Calculated properties

| Compound | Symmetry | Case | Functional | Remark | Result |
|---|---|---|---|---|---|
| second transition state in the aqueous cleavage of the Hf-O bond of Hf(OH)3-OSi(OH)3 (a cluster model of a silicate of Hf) by H3PO4 | - | 3 further explicit waters, etchant at 1 mol/L, a path on which the metal first binds the new group; at this point: H transfer | B3LYP-D4/C-PCM | - | Hf–O(leaving group) distance 2.224 Å; magnitude of the imaginary wavenumber 756 cm⁻¹ |
| clean (0001) facet of Ru | - | reaction MoCl5 → MoCl5* (between the inhibitors) at a full inhibitor layer of ethanol (bound by EtOH → C2H5O* + ½ H2; 5.7 per nm²), cell footprint 1.57 nm², gas pressure set to 10 Pa | transition-state theory on optB88-vdW//r²SCAN+rVV10 | not checked against measurements; from a constrained structure, not a true saddle; the adsorbed precursor is ionized, so this holds only at about one per cell; the inhibitors move aside, over an unknown barrier; the top may be a constrained point on the way into the layer; with estimated vibrations | log10(r_net / s⁻¹) per site at 250 °C, competing reactions neglected 4.1; log10(r_net / s⁻¹) per site at 400 °C, competing reactions neglected 2.0; log10(r_net / s⁻¹) per site at 550 °C, competing reactions neglected -1.0 |
| reaction CH2C(O)CHC(CH2)O* + O* → CH2C(O)CHC(CH)O* + OH* on the Mo(111) surface | - | - | r²SCAN+rVV10//rev-vdW-DF2 | not checked against measurements | reaction energy for separately adsorbed reactants and products 0.64 eV |
| Fe | Im-3m | cleavage fracture on a (110) plane decorated with Ge_Fe substitutional defects, 4.55 Ge atoms/nm² (1 per 4 primitive surface cells), charge-neutral supercell, cleaved between atomic layers 1.97 Å apart | DFT-PBEsol | not checked against measurements | change in work of separation per Ge solute atom vs. the undoped crystal, without surface relaxation -1.23 eV; ideal cleavage strength (rigid separation) 35.1 GPa; relative change in peak traction with respect to the pure crystal -13.2 % |
| isolated neutral Cr–Ba atom pair | - | lowest electronic state found, relative to the separated-atom limit | scalar-relativistic LDA | not checked against measurements | energy relative to the separated atoms at R = 2.2 Å -0.224 eV; energy relative to the separated atoms at R = 2.4 Å -0.552 eV; energy relative to the separated atoms at R = 2.6 Å -0.650 eV; energy relative to the separated atoms at R = 2.8 Å -0.936 eV |
| W(110) without adsorbates | - | one impact of a neutral 25 eV F atom, θ_i = 0° from the normal, aim point 0.1 Å off the topmost W, impact parameter b = 0.10 Å (top W) and 1.48 Å (W, 2.1 Å deep), T_slab = 0 K, depth = 0 at the topmost host atom, positive downward | r²SCAN molecular dynamics | the pseudopotentials make the closest collision's repulsion too high; one trajectory, not a mean | depth coordinate of the projectile at time 23.2 fs -2.38 Å |
| all-amorphous Al2O3-on-InGaZnO4 stack | - | O atom (bonded to 1 Zn at 1.93 Å and 3 In at 2.15 to 2.21 Å; 2.5 Å from the defect's centre; 3.1 Å into the amorphous InGaZnO4 from the interface) at an O vacancy with added NH (charge 0; 1.2 Å into the amorphous InGaZnO4 from the interface) in a stack | HSE06 ΔSCF | atoms' shifts narrowly missed their lab check; one small model of the interface | defect-induced shift in the O 1s binding energy of the same atom -0.13 eV |
| Mo_6/RuO2(110) (clean surface) | - | most stable configuration found, no reaction with the surface | DFT-PBEsol | the same calculation in r2SCAN+rVV10 missed its lab check; includes a change of the slab's own moment; a larger cell may hold a lower, longer shape; rests on an intact structure that is metastable against reacting with the surface; the slab's magnetism may be an artefact; the flat form may be barely stable, or a saddle; the flat form isn't level | −E_form per atom of the adsorbed cluster, relative to isolated adatoms (positive = stable) 0.79 eV; energy required to detach a single atom from the cluster onto the bare surface as an isolated adatom 0.04 eV |
| HF2⁻-induced Si–O scission of Si(NH2)2(OH)-OSiH3 (SiON cluster model) in water | - | 3 additional explicit water molecules, 1 M etchant, associative mechanism | ωB97M-V/C-PCM//B3LYP-D4 | this method missed its lab check | Gibbs energy ΔG at 25 °C of the third intermediate (an adduct) referenced to infinitely separated reactants -25.7 kJ mol⁻¹; ΔG(TS4) vs. separated reactants (Si–O cleavage, 25 °C) 46.2 kJ mol⁻¹; ΔG of the product complex vs. separated reactants (25 °C) -12.3 kJ mol⁻¹ |
| amorphous mixed oxide of indium, gallium and zinc in the atomic proportions 5:1:3 | - | Zn atom (neighbours O at 1.94, 2.00, 2.02 and 2.21 Å; H at 1.69 Å; nearest metal In at 2.91 Å; 1.69 Å from the defect) at interstitial H (charge 0; as H on metal; nearest metals Zn at 1.7 Å, In at 2.2 Å, Zn at 2.6 Å, Ga at 3.0 Å and Ga at 3.2 Å) | HSE06 on r²SCAN geometries | a learned potential made the glass; the structure isn't a minimum in HSE06; this form is never the stable one in HSE06 | l = 0 component of the spin population in the atom's PAW augmentation sphere -0.009 electrons; p-electron spin moment of the atom within its PAW sphere 0.010 electrons; spin-up minus spin-down d occupation in the atom's PAW sphere 0.071 electrons |
| low quartz (O2Si) | - | Vac(O), N↑ − N↓ equivalent to 0 μB at q = +2 and 1 μB at q = +1 | DFT-HSE06 | one charge is never the lowest (negative U) | mass-weighted structural difference ΔQ = (Σ m_i ΔR_i²)^½ between charge states +2 and +1 3.98 amu^½ Å; ΔR_max between charge states +2 and +1 0.62 Å |
| Σ77 (8-23)[11-2] symmetric tilt grain boundary in CsCl-type IrAl | - | - | RPBE | not checked against measurements | specific grain boundary energy 1.361 J/m2 |
| exchange reaction IrCl(CO)3(g) + Al(CH3)3(g) → Ir(CH3)(CO)3(g) + Al(CH3)2Cl(g) | - | - | ωB97X-D3(BJ) | - | change in entropy from reactants to products at 298 K and 1 bar 14.8 J/(mol K); ΔZPVE from reactants to products 3.4 kJ mol⁻¹ |
| gas-phase dissociation ZrF4(NMe3)⁻ → ZrF4⁻ + NMe3 | - | - | ωB97M-V//ωB97X-D3(BJ) | not checked against measurements; the ion is at best metastable; a dipole-bound anion wouldn't show in this basis | dissociation energy (T = 0 K) 0.44 eV |
| gas-phase reaction Si(CH3)2(N(CH3)2)2 + cyclo[OSiH2OSiH2OSiH2] → Si(CH3)2(N(CH3)2)(OSiH2OSiH2OSiH2N(CH3)2) | - | second reactant: a molecular model of a siloxane ring of three Si; surface modeled: silica | r²SCAN-D4//ωB97X-D3(BJ) | not checked against measurements | H(products) − H(reactants) at 298 K -53.6 kJ mol⁻¹ |
| amorphous Ga-Zn oxide (Ga:Zn = 1:2) | - | Zn atom (neighbours O at 1.93, 1.94, 1.96 and 1.97 Å; nearest metal Zn at 2.78 Å; 4.0 Å from the defect) at an O vacancy (charge +1; the missing O was bonded to 1 Ga and 3 Zn; nearest metals Zn at 2.0 Å, Zn at 2.1 Å, Zn at 2.3 Å, Zn at 3.0 Å and Ga at 3.0 Å) | HSE06 on r²SCAN geometries | a learned potential made the glass; this form is never the stable one in HSE06 | l = 0 component of the spin population in the atom's PAW augmentation sphere -0.002 electrons; p-electron spin moment of the atom within its PAW sphere -0.002 electrons; spin-up minus spin-down d occupation in the atom's PAW sphere 0.002 electrons |
| gas-phase protolysis Ni(CH2CHCH2)Cp + HI → NiCpI + CH3CHCH2 | - | - | PW6B95-D3(BJ)//ωB97X-D3(BJ) | the same calculation in ωB97M-V missed its lab check on transition metals' reaction enthalpies | H(products) − H(reactants) at 298 K -99.7 kJ mol⁻¹ |
| amorphous oxide of In and Ga in the atomic ratio 3:1 | - | 13 O atoms (those within 4 Å of the defect) at an O vacancy holding one H (charge +1; as H on metal; the missing O was bonded to 4 In; nearest metals In at 2.1 Å, In at 2.2 Å, In at 2.3 Å, In at 3.0 Å and Ga at 3.3 Å) | DFT-r2SCAN | not checked against measurements; a learned potential made the glass; without the cell's charged background, about 0.2 eV higher per unit of positive charge | initial-state ⟨E_B(defect) − E_B(no defect)⟩ for the O 1s level of the same atoms 0.16 eV |
| isolated neutral N–Cd atom pair | - | lowest state found, head-on (180° c.m. scattering), c.m. energies | scalar-relativistic PBE0 | not checked against measurements | r_min at 1000 eV 0.4403 Å; r_min at 3000 eV 0.2833 Å |
| gaseous AsI2 | - | name: arsenic diiodide | ωB97M-V without VV10//ωB97X-D3(BJ) | - | dipole moment μ 0.88 D |
| AlI on the Al/Ni-terminated (110) surface of NiAl | - | - | detailed balance with unit sticking on optB88-vdW//rev-vdW-DF2 | the same calculation in rev-vdW-DF2 missed its lab check on binding energies | log10 k_des (s⁻¹) at 200 °C -8.1; log10 k_des (s⁻¹) at 300 °C -3.9; log10 k_des (s⁻¹) at 400 °C -0.9 |
| Ni3Sn4 | C2/m | r2SCAN structure, axes b < c < a | PBEsol + Boltzmann transport with a constant mean free path | not checked against measurements | orbital magnetoresistance with the field perpendicular to the current (three-axis average, field × mean free path = 100 T nm) 1.6 %; orbital magnetoresistance with the field perpendicular to the current (three-axis average, field × mean free path = 1000 T nm) 45 %; longitudinal orbital magnetoresistance Δρ/ρ at Bℓ = 100 T nm, averaged over three axes 0.87 %; longitudinal orbital magnetoresistance Δρ/ρ at Bℓ = 1000 T nm, averaged over three axes 24 % |
| CoSi | P213 | free-standing (100) slab, 0.22 nm thick,, thickness 4 atomic layers, two mixed Co/Si surfaces, each cut 0.87 Å above the underlying Co/Si layer | RPBE on rescaled r²SCAN geometries | the relaxation wasn't fully converged; functionals differ widely on its moments | largest atomic moment, m_max 0.69 Bohr magnetons; minimum local magnetic moment (negative if antiparallel to the largest) -0.03 Bohr magnetons; net total of the atom-resolved magnetic moments (4-atom cell) 1.32 Bohr magnetons |
| pseudomorphic Co overlayer on Pd(111) | - | 3 ML coverage | r²SCAN+rVV10 | the slab's magnetism may be an artefact | workfunction 4.39 eV; shortest distance between the first layer and substrate Pd atoms 2.59 Å; mean Bader charge per first-layer atom 0.20 e; absolute Hirshfeld spin moment per atom of the top layer 2.00 Bohr magnetons; ε_d − E_F (top layer) -1.76 eV |
| Al adatom on Al-terminated L12 Al3Sc(210) | - | most stable bulk-truncated termination | DFT-r2SCAN | not checked against measurements; this ideal face wouldn't be stable in equilibrium | Vineyard hopping prefactor ν, [001] direction 3.4 THz; unstable-mode frequency at the saddle point, [001] hop (magnitude) 1.7 THz |
| unimolecular decomposition of TiCl3(OCH2CF3)(g) to TiCl2(OCH2CF3)(g) and Cl(g) | - | - | ωB97M-V//ωB97X-D3(BJ) | not checked against measurements | BDE at 0 K 3.73 eV |
| InCl3 on the bare TiN(100) surface | - | adsorbed without dissociation, 0.86/nm² | r²SCAN+rVV10 | this method missed its lab check; partly dissociated, with a bond stretched by over 18%; counts from the monomer, though the vapour can be largely dimers | electronic adsorption energy ΔE_ads, exothermic negative -4.27 eV |
| a free-standing (101) film of 8 cation layers cut from non-polar orthorhombic (Pbcn) HfO2 | - | indexed on a 4.9 × 5.7 × 5.2 Å cell, bare | LDA on r²SCAN+rVV10 geometries | not checked against measurements | surface energy (mean of both faces) 1.77 J/m2; E_rel (reference: bulk monoclinic P21/c) 748.7 meV per cation; E(parent bulk) − E(monoclinic P21/c bulk) 184.9 meV per cation; magnitude of the vacuum-level step across the film 0.00 eV |
| C40 Si2V | P6222 | - | r²SCAN + spin-orbit coupling | not checked against measurements | spin-summed Fermi surface area 17.4 Å⁻²; average Fermi velocity 2.87 ×10⁵ m/s; Fermi-level DOS per atom 0.645 states/(eV atom) |
| polar o-ZrO2 with 3.12% of the cations replaced by Ba and 1.56% of the O sites left vacant as compensation | - | -2% biaxial strain relative to the polar phase's (001) plane, lowest-energy orientation for this phase, one Zr31BaO63 SQS cell | DFT-r2SCAN | not checked against measurements | calculated energy band gap (counting any defect levels) 4.24 eV |
| Si(001)-2×1 surface without adsorbates | - | gain peak (mostly the Ge-H stretch of GeH bonded to three Si) in the infrared difference spectrum (after less before, reacting groups only, field normal to the surface, 20 cm-1 line width) of the step PH3(g) → PH2* + H* (at the two atoms of one dimer (bare Si and bare Ge)), cell area 2.4 nm² | r²SCAN+rVV10 | the product may have lower forms | harmonic frequency 2082 cm⁻¹ |
| isolated neutral Be–Os atom pair | - | lowest state found, head-on (180° c.m. scattering), c.m. energies | scalar-relativistic LDA | not checked against measurements | r_min at 300 eV 0.579 Å; r_min at 1000 eV 0.3887 Å; r_min at 3000 eV 0.2491 Å |